## initially bare AlN(10-10), after adsorbing 13.0 H per nm², 0.93 nm² cell
r2SCAN+rVV10 results
remark: from a provisional projection
initial-state average ICOHP of the back bonds to N left unbroken, for surface Al that gains 1 added H neighbors: -6.41 eV
final-state average ICOHP of the unbroken back bonds to N of surface Al atoms having 1 added H neighbors: -5.18 eV

## NH<sub>2</sub>/NH-terminated a-Si<sub>3</sub>N<sub>4</sub> with 3.4 HCl/nm² adsorbed (rearranged structure), 1.16 nm² surface cell
r2SCAN+rVV10 results
remark: a rebuilt layer, which a real surface needn't reach; from a provisional projection; one patch of a glass that a learned potential made
initial-state average ICOHP of the back bonds to N left unbroken, for surface Si that gains 1 added Cl neighbors: -7.98 eV
final-state average ICOHP of the unbroken back bonds to N of surface Si atoms having 1 added Cl neighbors: -8.26 eV